Task: estimate the DFT (r2SCAN) result for a gallium dangling bond back-bonded to three nitrogen atoms near the interface of Si₃N₄ on polar Al₀.₂₅Ga₀.₇₅N faces (0.6 Å into Al₀.₂₅Ga₀.₇₅N from its metal-face (0001) plane, which forms interface 1 with Si₃N₄) (remark: one site in one model; a metastable level in HSE06; the same calculation in HSE06 failed its lab check on Si and SiC).
Answer: transition level above valence band of Al0.25Ga0.75N (+1/0) 2.19 eV